{"compound": "the gas-phase ligand exchange NbI5 + SiH(CH3)3 → NbHI4 + SiI(CH3)3", "method": "ωB97X-D3(BJ)", "length of the newly formed Nb–H bond in the first product [Å]": 1.69, "Mayer bond order of the first product's new niobium–hydrogen bond": 0.92, "Hirshfeld charge of Nb in the first product [e]": 0.45, "d(Si–I) of the new bond in the second product [Å]": 2.45, "Si–I Mayer bond order in the second product (new bond)": 1.06, "net charge on Si in the second product from Hirshfeld population analysis [e]": 0.35}